Compound & Space group & Theory & Result \\
\hline
MoVC & C2/m & r2SCAN & volumetric mass density 7.52 g/cc; energy above the convex hull of competing phases 115 meV per atom; atomization energy per atom 6.28 eV atom⁻¹; total DOS at the Fermi energy 0.56 per eV per atom \\
FeTiGe & Pnma & r2SCAN & E$_{form}$ -0.5 eV atom⁻¹ \\